Simulation summary

Task: estimate the DFT (r2SCAN) result for HfCoNi₄ (F-43m).
Answer: maximum local magnetic moment 1.84 μ_B, J_s 0.42 T, unsigned degree of spin polarisation at E_F 52 % and energy of the lowest non-ferromagnetic order relative to the ferromagnetic state 48 meV per magnetic atom